crystal & space group & case & functional & remark & maximum host-atom displacement [angstrom] \\
\hline
RaCoO6At & P312 & neutral Cu interstitial, 27-atom cell & r2SCAN & - & 0.176 \\
SnNiMg14 & No. 38 & neutral Sn interstitial, 32-atom host supercell & r2SCAN & - & 2.569 \\
Sn2HfSiO8 & No. 71 & neutral Li interstitial, 24-atom host supercell & r2SCAN & - & 0.443 \\
Mg2TaPd9 & P4/mmm & neutral N interstitial, 24-atom cell & r2SCAN & - & 0.148 \\
TiLaGe3 & No. 194 & neutral B interstitial, 30-atom host supercell & r2SCAN & - & 0.260 \\
Al2MnV & No. 123 & neutral He interstitial, 32-atom host supercell & r2SCAN & doubtful & 0.215 \\
CdCaBaSb2 & No. 36 & neutral Cd interstitial, 30-atom host supercell & r2SCAN & - & 0.170 \\
La3Au8Al3 & P-1 & neutral Au vacancy (site 3 of 4), 28-atom cell & r2SCAN & - & 0.109 \\